rhombohedral ordered Mg0.2Zn0.8O (space group R3m, no. 160), biaxially strained by +1.5% in the (0001) plane by MACE-MPA-0+D3(BJ) (machine-learned potential) -> energy relative to the unstrained cell 4.125 meV/atom, mean in-plane stress, positive in tension 3.590 GPa
wurtzite aluminium antimonide (space group P6_3mc, no. 186), biaxially strained by -1% in the (11-20) plane by WC -> energy relative to the unstrained cell 1.991 meV/atom, mean in-plane stress, positive in tension -1.095 GPa
tetragonal Fe2PdNi (space group P4/mmm, no. 123), biaxially strained by +3% in the (001) plane by EAM (force field) -> energy relative to the unstrained cell 5.443 meV/atom, mean in-plane stress, positive in tension 1.695 GPa
YSc4N5 (space group R-3m), +1% uniaxial strain along [0001], other dimensions held by MACE-MPA-0+D3(BJ) (machine-learned potential) -> energy relative to the unstrained cell 1.561 meV/atom, uniaxial stress, positive in tension 4.182 GPa
monoclinic Ga4PAsSb2 (space group Pm, no. 6), +2.4% [100] uniaxial strain by DFT (r2SCAN) -> energy relative to the unstrained cell 3.392 meV/atom, uniaxial stress, positive in tension 1.900 GPa
orthorhombic GeSi2 (space group Imm2, no. 44), +1.6% equibiaxial strain in (001), other strain components zero by GFN1-xTB (tight binding) -> energy relative to the unstrained cell 6.184 meV/atom, mean in-plane stress, positive in tension 2.589 GPa
tetragonal B2NAs (space group P-4m2, no. 115), biaxially strained by +1% in the (110) plane by rSCAN -> energy relative to the unstrained cell 2.700 meV/atom, mean in-plane stress, positive in tension 4.697 GPa
tetragonal Pb3SnRu2O9 (space group P4/mmm, no. 123), biaxially strained by +1% in the (100) plane by PET-OMat-S (machine-learned potential) -> energy relative to the unstrained cell 2.105 meV/atom, mean in-plane stress, positive in tension 2.466 GPa